H_i near the SiO2/Si0.75Ge0.25(001) interface, Si0.75Ge0.25 strained to Si, amorphous SiO2 layer, 5.6 Å away from interface 1, bonded to 1 oxygen when the charge is +1 and to 1 silicon when it is -1 | DFT-HSE06 (remark: one site in one model; shallow levels aren't counted; its depth differs with its charge) | stable charge with the Fermi level at the VBM of Si0.75Ge0.25 1 e | stable charge with the Fermi level at the CBM of Si0.75Ge0.25 -1 e